First-principles data

formula & symmetry & case & method & E$_f$ [eV/atom] \\
\hline
FrCsPtH$_2$ (francium cesium platinum hydride) & #107 & m/n superlattice, m = 3, n = 3 & PET-MAD-S 1.6+D3(BJ) (machine-learned potential) & -0.36 \\